DFT results

1. ordered Hg₀.₂₅Cd₀.₇₅Te [P4̄3m], tellurium on the mercury site, at the defect's most favorable μ limit: r2SCAN+rVV10 with HSE06 band edges E_form (E_F at midgap) 1.51 eV
2. Cu6Zn3As4S12 [R3], Mg on Cu's site, site 9b at 0.04 0.59 0, in the growth that favours it most: r2SCAN with HSE06 band edges (remark: further charges may be stable) E_form (E_F at midgap) 1.10 eV
3. 2H-MoSe2 [P63/mmc], Mo vacancy, in the growth that favours it most: r2SCAN+rVV10 with HSE06 band edges (remark: The perfect crystal gains by a distortion that a defect or a carrier set off in another calculation, so it is probably unstable at 0 K, and these numbers are for the undistorted form) E_form (E_F at midgap) 3.32 eV
4. AlGeO₃ [P3̄1m], chlorine on the oxygen site, at the defect's most favorable μ limit: r2SCAN with HSE06 band edges E_form (E_F at midgap) 1.99 eV
5. Cs₂LiAl₃F₁₂ [R3̄m], aluminum on the lithium site, at the defect's most favorable μ limit: r2SCAN with HSE06 band edges (remark: further charges may be stable) E_form (E_F at midgap) -3.37 eV
6. Sr4SbAsO [I4mm], Sb on As's site, in the growth that favours it most: r2SCAN+rVV10 with HSE06 band edges E_form (E_F at midgap) 0.09 eV
7. Bi₂Mg₄O₉ [P3̄c1], interstitial hydrogen, equilibrated with the crystal's decomposition phases: r2SCAN with HSE06 band edges (remark: further charges may be stable) E_form (E_F at midgap) 0.17 eV
8. K₂Cd(SeO₃)₂ [R3̄m], interstitial hydrogen, at the defect's most favorable μ limit: r2SCAN with HSE06 band edges (remark: further charges may be stable) E_form (E_F at midgap) 1.34 eV
9. Be₂SnGeAs₄ [I4̄], interstitial hydrogen, at the defect's most favorable μ limit: r2SCAN with HSE06 band edges E_form (E_F at midgap) 2.01 eV
10. tricalcium tungstate (Ca₃WO₆) [R3̄], calcium self-interstitial, at the defect's most favorable μ limit: r2SCAN with HSE06 band edges (remark: further charges may be stable) E_form (E_F at midgap) 0.64 eV
11. Ag5(PO4)Se [P4/nmm], Sm on Ag's site, site 2c at 0.25 0.25 0.03, in the growth that favours it most: r2SCAN with HSE06 band edges (remark: further charges may be stable) E_form (E_F at midgap) 3.25 eV
12. ordered Hg₀.₅Cd₀.₅S [Pna2₁], indium on the cadmium site, at the defect's most favorable μ limit: r2SCAN+rVV10 with HSE06 band edges E_form (E_F at midgap) -0.40 eV
13. lead fluoride sulfate (Pb₂(SO₄)F₂) [C2/c], interstitial hydrogen, at the defect's most favorable μ limit: r2SCAN with HSE06 band edges E_form (E_F at midgap) 1.22 eV
14. ordered Cd₀.₂₅Zn₀.₇₅Se [Amm2], cadmium on the zinc site, 2a site (0, 0, 0.5), most favorable growth conditions for the defect: r2SCAN+rVV10 with HSE06 band edges E_form (E_F at midgap) -0.05 eV
15. Cd4OS3 [Pmn21], S vacancy, site 2a at 0 0.15 0.61, in the growth that favours it most: r2SCAN with HSE06 band edges (remark: further charges may be stable) E_form (E_F at midgap) 0.00 eV
16. pseudowollastonite (monocalcium silicate) [C2/c], silicon self-interstitial, at the defect's most favorable μ limit: r2SCAN with HSE06 band edges (remark: further charges may be stable) E_form (E_F at midgap) 2.23 eV
17. Rb₂AgAs₃Se₆ [P2₁/c], arsenic on the silver site, at the defect's most favorable μ limit: r2SCAN+rVV10 with HSE06 band edges (remark: further charges may be stable) E_form (E_F at midgap) 1.12 eV
18. o'-phosphorus(V) oxide, carbon on the oxygen site, Wyckoff position 8d at (0.13, 0.0, 0.29), chemical potential limit that minimizes the defect formation energy: r2SCAN+rVV10 with HSE06 band edges E_form (E_F at midgap) 3.93 eV
19. tetragonal perovskite strontium tin oxide, vanadium on the tin site, at the defect's most favorable μ limit: r2SCAN with HSE06 band edges E_form (E_F at midgap) 0.20 eV
20. C₁₂H₁₆CaK₂N₁₂O₁₆ [C2/m], lanthanum on the calcium site, equilibrated with the crystal's decomposition phases: r2SCAN+rVV10 with HSE06 band edges (remark: further charges may be stable) E_form (E_F at midgap) 0.79 eV
21. CdGaPS [R3m], O on P's site, in the growth that favours it most: r2SCAN with HSE06 band edges E_form (E_F at midgap) 1.96 eV
22. ordered In₀.₇₅Al₀.₂₅P [P4̄3m], indium vacancy defect, at the defect's most favorable μ limit: r2SCAN with HSE06 band edges E_form (E_F at midgap) 3.11 eV
23. macedonite (lead titanium oxide), terbium on the lead site, at the defect's most favorable μ limit: r2SCAN with HSE06 band edges (remark: further charges may be stable) E_form (E_F at midgap) -0.06 eV
24. K₂LiAlH₆ [R3̄m], aluminum on the lithium site, equilibrated with the crystal's decomposition phases: r2SCAN with HSE06 band edges (remark: further charges may be stable) E_form (E_F at midgap) 0.92 eV